crystal & case & functional & result \\
\hline
polar o-ZrO₂ with 6.25% of the cations replaced by Y and 1.56% of the O sites left vacant as compensation & (001) film, in-plane biaxial strain +2%, a single quasi-random Zr₃₀Y₂O₆₃ configuration & r2SCAN+rVV10 & average Bader charge per Y atom 2.25 e; average Bader charge per Zr atom 2.69 e; average Bader charge per O atom -1.35 e \\
(Y,Ta)-codoped Hf₀.₅Zr₀.₅O₂ in the non-polar Pbcn phase, with Y on 3.12% and Ta on 3.12% of cation sites & fully relaxed, single Hf₁₅Zr₁₅YTaO₆₄ SQS & r2SCAN+rVV10 & average Bader charge per Y atom 2.27 e; average Bader charge per Hf atom 2.74 e; average Bader charge per Zr atom 2.70 e; average Bader charge per Ta atom 3.05 e; average Bader charge per O atom -1.36 e \\
Y-doped m-HfO₂ (P21/c), 6.25 cat% Y, with 1.56% compensating O vacancies & polar-phase (001) in-plane lattice, ε_∥ = -1%, this phase in its lowest-energy epitaxial orientation, single quasirandom Hf₃₀Y₂O₆₃ supercell & r2SCAN+rVV10 & average Bader charge per Y atom 2.22 e; average Bader charge per Hf atom 2.71 e; average Bader charge per O atom -1.36 e \\
monoclinic (P21/c) ZrO2 with Y on 6.25% of the cation sites, compensating vacancies on 1.56% of the O sites and uncompensated vacancies on 1.56% of the O sites & stress-free, one quasi-random Zr30Y2O62 cell & r2SCAN+rVV10 & average Bader charge per Y atom 2.24 e; average Bader charge per Zr atom 2.64 e; average Bader charge per O atom -1.35 e \\